{"formula": "NASICON-type calcium titanium phosphate", "case": "(0001) face, Ti termination above 3 O, from the bulk band edges", "xc": "DFT (r2SCAN)", "electron affinity [eV]": 4.9}
{"formula": "HgZnTe2", "sg": "Pmc21", "case": "(010) surface, ending in HgTe over Zn, from the bulk band edges", "xc": "r2SCAN+rVV10", "electron affinity [eV]": 4.5}
{"formula": "orthorhombic barium disilicate", "case": "(210) face, half a plane of O termination above O and Ba, from the bulk band edges", "xc": "hybrid DFT (HSE06)", "electron affinity [eV]": 1.5}
{"formula": "Ag₂MgGeTe₄", "sg": "I4̄2m", "case": "(110) face, MgGeTe₂ termination above Te, from the bulk band edges", "xc": "r2SCAN+rVV10", "electron affinity [eV]": 4.8}
{"formula": "La₂ScAlS₆", "sg": "P2₁/c", "case": "(001) face, half a plane of La₂S₂ termination above 2 S, ScAl, 2 S and La₂S₂, from the bulk band edges", "xc": "DFT (r2SCAN)", "electron affinity [eV]": 2.9}
{"formula": "Cu2MgSiTeSe3", "sg": "Cm", "case": "(001) surface, ending in half a plane of Cu over 2 Se, from the bulk band edges", "xc": "hybrid DFT (HSE06)", "electron affinity [eV]": 3.5}
{"formula": "Ni₃Se₄O₁₀Cl₂", "sg": "C2/m", "case": "(111̄) face, Cl termination above Ni, from the bulk band edges", "xc": "r2SCAN+U", "electron affinity [eV]": 3.4}
{"formula": "potassium pentachlorooxomolybdate(V)", "sg": "Pnma", "case": "(001) face, Cl termination above OCl and Cl, from the bulk band edges", "xc": "r2SCAN+rVV10", "electron affinity [eV]": 4.7}
{"formula": "ZnSn₂O₅", "sg": "Cmcm", "case": "(001) face, O termination above SnO, from the bulk band edges", "xc": "hybrid DFT (HSE06)", "electron affinity [eV]": 4.8}
{"formula": "Zn4O3S", "sg": "I-42m", "case": "(110) surface, ending in Zn over 2 O, from the bulk band edges", "xc": "DFT (r2SCAN)", "electron affinity [eV]": 4.4}
{"formula": "CaMg₃SiN₄", "sg": "I4₁/a", "case": "(110) face, Ca termination above Ca and N, from the bulk band edges", "xc": "hybrid DFT (HSE06)", "electron affinity [eV]": 0.2}
{"formula": "Ba₃Hf₂S₇", "sg": "I4/mmm", "case": "(001) face, S termination above Ba, from the bulk band edges", "xc": "hybrid DFT (HSE06)", "electron affinity [eV]": 3.2}
{"formula": "rutile-type cobaltous fluoride", "case": "(101) face, F termination above Co, from the bulk band edges", "xc": "r2SCAN+U", "electron affinity [eV]": 3.4}
{"formula": "HfTi₂Ni₄Sb₄", "sg": "I4̄2m", "case": "(001) face, half a plane of Ni termination above Sb, from the bulk band edges", "xc": "hybrid DFT (HSE06)", "electron affinity [eV]": 3.6}
{"formula": "C₂₀H₂₆O₁₆Zn₂", "sg": "P1̄", "case": "(100) face, Zn termination above O, from the bulk band edges", "xc": "r2SCAN+rVV10", "electron affinity [eV]": 3.5}
{"formula": "TaVO₄", "sg": "C2/m", "case": "(110) face, O termination above O and V, from the bulk band edges", "xc": "r2SCAN+U", "electron affinity [eV]": 3.8}
{"formula": "Be2SeS", "sg": "I-42d", "case": "(103) surface, ending in half a plane of Be over S, from the bulk band edges", "xc": "DFT (r2SCAN)", "electron affinity [eV]": 3.3}
{"formula": "BiSeBr", "sg": "Pnma", "case": "(101) surface, ending in Br over Br and Bi, from the bulk band edges", "xc": "r2SCAN+rVV10", "electron affinity [eV]": 4.4}
{"formula": "Ir₄Ge₅", "sg": "P4̄c2", "case": "(100) face, Ge termination above Ge and 4 Ir, from the bulk band edges", "xc": "DFT (r2SCAN)", "electron affinity [eV]": 4.4}
{"formula": "tripotassium arsenide", "sg": "P6₃/mmc", "case": "(101̄1) face, K termination above 2 K, from the bulk band edges", "xc": "r2SCAN+rVV10", "electron affinity [eV]": 1.6}
{"formula": "Ca₂ScWO₆", "sg": "P2₁/c", "case": "(010) face, O termination above O and Ca, from the bulk band edges", "xc": "r2SCAN+U", "electron affinity [eV]": 3.2}
{"formula": "C₂H₅KN₃O₃PS₂", "sg": "P1̄", "case": "(11̄0) face, S termination above half a plane of H and HN, from the bulk band edges", "xc": "r2SCAN+rVV10", "electron affinity [eV]": 2.3}
{"formula": "Bi₂Ga₂Al₂O₉", "sg": "Pbam", "case": "(010) face, Bi (out of BiGa) termination above 2 O, Ga (out of BiGa) and O, from the bulk band edges", "xc": "hybrid DFT (HSE06)", "electron affinity [eV]": 2.7}
{"formula": "BaSn(AsO4)2", "sg": "C2/m", "case": "(11-2) surface, ending in O over O and O, from the bulk band edges", "xc": "DFT (r2SCAN)", "electron affinity [eV]": 4.4}
{"formula": "ZnInAsTe", "sg": "R3m", "case": "(011̄8) face, half a plane of InAs termination above ZnTe, from the bulk band edges", "xc": "r2SCAN+rVV10", "electron affinity [eV]": 4.6}
{"formula": "triclinic cupric tungstate", "sg": "P1̄", "case": "(101) face, O termination above O, from the bulk band edges", "xc": "DFT (r2SCAN)", "electron affinity [eV]": 6.8}
{"formula": "yttrium diselenide", "sg": "P2₁/c", "case": "(100) face, Se termination above Y, from the bulk band edges", "xc": "hybrid DFT (HSE06)", "electron affinity [eV]": 4.9}
{"formula": "ordered Cd₀.₅Zn₀.₅Se", "sg": "P4̄m2", "case": "(001) face, half a plane of Zn termination above Se, from the bulk band edges", "xc": "r2SCAN+rVV10", "electron affinity [eV]": 4.4}
{"formula": "melilite-type Ba₂ZnGe₂O₇", "case": "(101) face, O (out of GeO) termination above Ba, 2 O, Ge (out of GeO) and ZnO, from the bulk band edges", "xc": "DFT (r2SCAN)", "electron affinity [eV]": 2.0}
{"formula": "BaCaCr₂O₈", "sg": "P3̄m1", "case": "(101̄0) face, O (out of CrO₂) termination above CrO (out of CrO₂) and 2 O, from the bulk band edges", "xc": "hybrid DFT (HSE06)", "electron affinity [eV]": 5.3}
{"formula": "FeSi-type RuGe", "case": "(111) face, 3 Ru termination above 3 Ge, from the bulk band edges", "xc": "DFT (r2SCAN)", "electron affinity [eV]": 4.4}
{"formula": "glaserite-type Cs₃NaMo₂O₈", "case": "(112̄0) face, 2 O termination above Cs₃NaMo₂O₄, from the bulk band edges", "xc": "hybrid DFT (HSE06)", "electron affinity [eV]": 1.6}